formula & space group & method & largest principal refractive index & mean Born charge of Sn [e] \\
\hline
Ag2ZnSnTeS3 & Cm & derived from perturbation theory for the dielectric response (r²SCAN) & 2.86 & 3.12 \\
Sc2Sn3Te6 & C2/m & derived from perturbation theory for the dielectric response (r²SCAN) & 5.10 & 6.64 \\